{"formula": "2×1-reconstructed Si(100) with OH and H sharing each dimer and no alternation of the OH side along the row", "case": "reaction O-H* + Sn(NMe2)4 → O-Sn(NMe2)3* + HNMe2 (first ligand exchange), 1.18 nm² cell", "xc": "r2SCAN+rVV10", "formed Sn-O bond length in the final state (FS) [Å]": 1.96}
{"formula": "hydroxylated rutile SnO2(110), with 4.7 terminal OH and 4.7 bridging OH per nm²", "case": "reaction O-H* + SnCl2 → O-SnCl* + HCl (first ligand exchange), 1.29 nm² cell", "xc": "r2SCAN+rVV10", "remark": "sensitive to the slab's thickness", "formed Sn-O bond length in the final state (FS) [Å]": 2.01}